## reaction Mo((CH3)3CN)N* → MoN* + (CH3)3CN* on Mo/N-terminated β-Mo2N(001)
rev-vdW-DF2 results
remark: this method puts whole depositions too far uphill; the program warned about an electronic state
ΔE of reaction with adsorbates at infinite separation: 0.44 eV

## Al2O3 on In0.5Ga0.5As(001) (cation-term.), Ga atom (bonded to 3 As at 2.38 to 2.45 Å; 3.1 Å from the defect's centre; 3.1 Å into the In0.5Ga0.5As from the interface) at an As vacancy (charge +1; 4.8 Å into the In0.5Ga0.5As from the interface) in a stack
PBEsol ΔSCF on HSE06 geometries results
remark: atoms' shifts narrowly missed their lab check; one small model of the interface; the alloy is an ordered stand-in
EB(Ga 2p) − ⟨EB⟩(Ga 2p inside defect-free In0.5Ga0.5As): 0.47 eV
Ga 2p ΔBE (initial-state part, ref. mean BE inside In0.5Ga0.5As without the defect): 0.53 eV
core-hole relaxation part of the Ga 2p chemical shift with respect to the mean line inside the defect-free In0.5Ga0.5As: -0.06 eV

## extra hydrogen atom in an interstitial position near the (001) Si/SiO2 boundary (atomistic model 3), 8.3 Å into the Si from interface 1, bonded to 2 Si at charge +1, bonded to 1 Si at charge -1
HISS results
remark: one site in one model; the same calculation in HSE06 missed its lab check
ε(+1/-1) − E_VBM, Si: 1.04 eV

## SiO2 glass, one H2O molecule
transition-state theory on r2SCAN on r2SCAN+rVV10 geometries results
remark: the same calculation in r2SCAN+rVV10 missed its lab check on average over such films; a learned potential made the glass; may hold only below about 10^5 Pa; uncertain by an order of magnitude or more; a real film may be far more permeable; in some cells what the saddle joins is unconfirmed, or the barrier is only a lower bound for its path, or the gas only turns or shifts at the saddle, or one of the path's saddles is unconfirmed, so the barrier may be too low, or the top is approximate, as no saddle converged, or a lower path may be missing
log10 of the permeation coefficient in mol/(m·s·Pa) (low-pressure limit, 25 °C, median of 5 cells): -22.2

## HCOO* dissociation to CO2* + H* on F/Rh(111) with 11.9 F atoms/nm², 1.01 nm² surface supercell
RPBE//rev-vdW-DF2 results
remark: not checked against measurements
ΔE of reaction with adsorbates at infinite separation: -0.91 eV

## reactant complex of the gas-phase reaction HfCpCl3 + Si(OCH3)(OSiH3)3 → Hf(CH3O)Cl3 + Si(OSiH3)3(cyclo[CHCHCHCHCH]), singlet; second reactant: a molecular model of a methoxy group; surface modeled: silica
PW6B95-D3(BJ)//ωB97X-D3(BJ) results
remark: not checked against measurements
enthalpy at 298 K with respect to the infinitely separated reactants: -40.1 kJ mol⁻¹

## rhodium monosilicide (No. 62), structure optimized with r2SCAN, axes chosen so that c > a > b
LAK results
specific Sharvin conductance, (001) plane: 0.241 ×10¹⁵ S/m²
specific Sharvin conductance, (100) plane: 0.116 ×10¹⁵ S/m²
specific Sharvin conductance, (010) plane: 0.361 ×10¹⁵ S/m²
specific Sharvin conductance, (110) plane: 0.319 ×10¹⁵ S/m²
specific Sharvin conductance, (101) plane: 0.179 ×10¹⁵ S/m²
specific Sharvin conductance, (011) plane: 0.344 ×10¹⁵ S/m²

## bare (0001) face of ruthenium, reaction HfCl4 → HfCl4* (between the inhibitors) at a full inhibitor layer of ethanol (bound by EtOH → C2H5O* + ½ H2; 5.7 per nm²), 1.57 nm² periodic slab, gas held at 10 Pa
transition-state theory on optB88-vdW//r2SCAN+rVV10 results
remark: not checked against measurements; from a constrained structure, not a true saddle; the inhibitors move aside, over an unknown barrier; the top may be a constrained point on the way into the layer; with estimated vibrations
log10 of net reaction events per site per second at 150 °C, disregarding competing reactions: 0.6
log10 of net reaction events per site per second at 250 °C, disregarding competing reactions: 0.3
log10 of net reaction events per site per second at 350 °C, disregarding competing reactions: -0.2

## free-standing (-101) slab of monoclinic (P21/c) ZrO2 with 8 cation layers, biaxial strain ε = +3%, bare surfaces
one-shot HSE06 on r2SCAN+rVV10 orbitals and geometries results
remark: not checked against measurements; the k-mesh can miss a band edge
IP (average of both sides): 7.29 eV
electron affinity χ (two-surface average): 1.68 eV
calculated energy band gap (counting any surface states): 5.6 eV

## gas-phase reaction Sb(OMe)3 + H2O → Sb(OH)(OMe)2 + MeOH
transition-state theory on CCSD(T)//PBE0-D3(BJ) results
remark: not checked against measurements; the barrier from the reactants' complex may be much higher
log10 of the rate per molecule in s⁻¹ at a co-reactant partial pressure of 100 Pa and 200 °C: -2.9
log10 of the rate per molecule in s⁻¹ at a co-reactant partial pressure of 100 Pa and 300 °C: -2.1
log10 of the rate per molecule in s⁻¹ at a co-reactant partial pressure of 100 Pa and 400 °C: -1.5

## Nb(110) with 3.3 F/nm² on the terrace, etch step *NbF + *F → NbF2(g) (the Nb is an adatom, and takes F from the terrace), surface unit cell of 1.23 nm²
r2SCAN+rVV10 results
remark: not checked against measurements; the open-shell product is less sure
ΔEr for forming the separated products: 4.21 eV
desorption energy of the product molecule: 3.56 eV
negative of the adsorption energy of the gaseous product in its most stable adsorbed form found: 4.49 eV

## polar orthorhombic (Pca2_1) HfO2, La on 12.5% of cation sites, Ce on 6.25% of cation sites, compensating O vacancies on 3.12% of O sites, stress-free, Hf26La4Ce2O62 SQS supercell, one configuration
r2SCAN+rVV10 results
remark: the polar phase is strongly distorted
mean Z* of La: 4.25 e
mean Z* of Hf: 5.22 e
mean Z* of Ce: 5.26 e
mean Z* of O: -2.63 e

## gas-phase reaction Al(CH3)3 + Si(O)(OSiH3)2 → Al(OSi(CH3)(OSiH3)2)(CH3)2, second reactant: a molecular model of a silanone, which is an Si=O; surface modeled: silica
ωB97X-D3(BJ) results
remark: the new group bends back onto the metal, which a surface may not allow
Hirshfeld partial charge on Al in the reaction product: 0.55 e
Hirshfeld atomic charge of the silicon at the reaction centre in the product: 0.55 e

## planar-constrained hexagonal h-Al0.67Sc0.33N with 16.7% of the cations replaced by B, εxx = εyy = -1% referred to the wurtzite phase's (0001) plane, one SQS realization, Al24Sc16B8N48
LDA results
remark: not checked against measurements
total energy difference with respect to the wurtzite-phase film: 200.3 meV per formula unit

## uncovered (111) face of CoSi2 with a terminal silicon–cobalt–silicon trilayer, Si atom (bonded to O and 3 C) of intact adsorbed SiMe3(OMe), adsorbate coverage of 0.91 per nm²
r2SCAN+rVV10 results
Si–O bond length: 1.76 angstrom
distance from Si to its nearest bonded C neighbour: 1.85 angstrom
longest Si-C bond distance: 1.87 angstrom
vertical distance above the highest heavy atom of the adsorbate-free surface: 3.3 angstrom

## Ta2C (P-3m1), Co migration by the interstitial mechanism
optB86b-vdW on r2SCAN geometries results
remark: not checked against measurements
activation energy for migration within the (001) plane: 2.45 eV
upper bound on the 3D migration barrier: 3.57 eV
highest saddle-point energy along the Co diffusion path relative to bulk Co: 6.17 eV

## V_O with added F near the a-Al2O3/a-InGaZnO4 interface, 2.0 Å into the a-Al2O3 from interface 2
HSE06 results
remark: one site in one model; not checked against measurements
binding energy of F relative to a free F atom (positive if bound), charge state +1 before and after binding: 7.42 eV

## B1 magnesia, Ge incorporated on the Mg sublattice, net charge +2 e
HSE06 results
direction-independent on-site spring constant k of germanium: 27.5 eV/Å²

## BeO (P63mc), inversion domain boundary of the type IDB* on (10-10), under 3% tensile strain along the plane's normal, counting the work against that constant stress, repeated every 31 Å
HSE06 on r2SCAN geometries results
remark: not checked against measurements
calculated BGN: 0.036 eV
valence band edge shift with respect to the perfect crystal: 0.024 eV
conduction-band-edge shift with respect to the defect-free crystal, ΔE_CBM: -0.012 eV
calculated band gap of the unfaulted crystal: 9.187 eV

## gaseous WO3, name: tungsten trioxide
binary-encounter-Bethe (BEB) theory on Hartree-Fock orbitals with an ωB97M-V threshold results
remark: not checked against measurements; Hartree-Fock's electronic state may differ from DFT's
electron-impact ionization rate constant (Maxwellian EEDF, Te = 2 eV): 1.1e-16 m³/s
electron-impact ionization rate constant (Maxwellian EEDF, Te = 3 eV): 1.1e-15 m³/s
electron-impact ionization rate constant (Maxwellian EEDF, Te = 5 eV): 8.4e-15 m³/s
electron-impact ionization rate constant (Maxwellian EEDF, Te = 10 eV): 4.9e-14 m³/s

## gas-phase dissociative electron attachment e⁻ + GeCl2(OtBu) → GeCl(OtBu)⁻ + Cl
r2SCAN-D4//ωB97X-D3(BJ) results
remark: not checked against measurements
thermochemical threshold Eth(0 K): 1.21 eV

## single-layer NbOCl2 with the NbOI2-type structure, ε_biaxial = -4%, optimised from a polar initial guess
LDA results
remark: not checked against measurements; it has no polar well
lattice constant along the metal-oxygen chain axis: 3.668 Å
lattice constant along the halogen-bridged axis: 6.327 Å
out-of-plane distance Δz between the two surface atomic planes: 3.89 angstrom
metal dimerization (long minus short metal-metal distance across the halogen bridges): 0.637 Å
2D stress along the metal-oxygen chain axis (positive if tensile): -7.57 N/m
2D stress along the halogen-bridged axis (positive if tensile): -2.90 N/m

## gas-phase dissociative ionization e⁻ + CuCp(NMe3) → CuCp + NMe3⁺ + 2 e⁻
ωB97M-V//ωB97X-D3(BJ) results
remark: not checked against measurements
thermochemical threshold Eth(0 K): 9.24 eV

## Al:Hf0.5Zr0.5O2, tetragonal P42/nmc, 6.25% cation-site substitution with 1.56% compensating and 3.12% additional uncompensated O-site vacancies, stress-free, Hf15Zr15Al2O61 SQS supercell, one configuration
r2SCAN+rVV10 results
remark: this method missed its lab check
relative energy with respect to the ferroelectric Pca2_1 phase: 19.2 meV per formula unit